With RPBE//r2SCAN+rVV10, we obtain for the reaction O-Sn(NMe2)3* + H2 → O-SnH(NMe2)2* + HNMe2 (co-reactant's ligand exchange; following O-H* + Sn(NMe2)4 → O-Sn(NMe2)3* + HNMe2; the grafted Sn is bonded to one O of the surface) on low-cristobalite SiO2(101) carrying 4.9 single (Q³) SiOH groups per 100 Å² (1.63 nm² surface cell) (remark: r2SCAN+rVV10 missed its lab check on barriers) a transition-state energy above the adsorbed reactants of 0.97 eV, a TS energy relative to isolated reactants of 1.04 eV, a reverse energy barrier from the product state before desorption of 1.03 eV and an effective activation barrier E_eff (maximum height of any state above any preceding state, desorption included) of 1.04 eV.